First-principles data

*PF3 → *PF2 + *F on NiSi2(111) (Si-terminated) was studied in optB88-vdW//rev-vdW-DF2 (remark: the same calculation in rev-vdW-DF2 missed its lab check), where its activation barrier from the adsorbed reactant equals 0.77 eV and its energy of the transition state relative to the gas-phase reactant equals 0.40 eV. Within rev-vdW-DF2, solid Sb4O6 (SMILES [O]1[Sb]2[O][Sb]3[O][Sb]1[O][Sb]([O]2)[O]3) (molecular crystal, space group Fd-3m, 2 formula units per primitive cell) (remark: this method missed its lab check on differences between like compounds) is found to have a change in zero-point energy on sublimation of -0.5 kJ/mol.